{"formula": "third transition state in the aqueous cleavage of the Si-O bond of Si(OH)3-OC(O)CH3 (a cluster model of deposited SiO2) by HF", "case": "3 further explicit waters, etchant at 1 mol/L, associative path; at this point: Si-O breaks and H transfer", "xc": "B3LYP-D4/C-PCM", "Si-O distance (bond to the leaving group) [Å]": 1.935, "magnitude of the imaginary frequency [cm-1]": 657}
{"formula": "intermediate in the aqueous cleavage of the Si-O bond of Si(CH3)(OH)2-OSiH3 (a cluster model of a low-k organosilicate) by H3PO4", "case": "2 further explicit waters, etchant at 1 mol/L, associative path; at this point: adduct", "xc": "B3LYP-D4/C-PCM", "Si-O distance (bond to the leaving group) [Å]": 1.644}